First-principles data

According to hybrid DFT (HSE06), MgNaN (Ama2, orthorhombic) (remark: doubtful: it includes the strain energy of another functional's geometry) has an energy of formation of 0.1 eV per atom.
According to PET-OMAD-S (machine-learned potential), Sr$_{2}$AgMg (Amm2, orthorhombic) has an energy of formation of -0.1 eV per atom.
According to PET-OMat-S (machine-learned potential), Cu$_{3}$AuSn$_{2}$ (P$\bar{3}$m1, trigonal) has an energy of formation of 0.1 eV per atom.
At the DFT (r2SCAN) level, CoCu$_{2}$Al$_{3}$ (C2/m, monoclinic) shows an energy of formation of -0.3 eV per atom.